Simulation summary

orthorhombic ClHLi$_2$Se (#74) by DFT (PBE) → v$_t$ (polycrystal) 1.542 km s⁻¹, Θ$_D$ (elastic) 186.8 K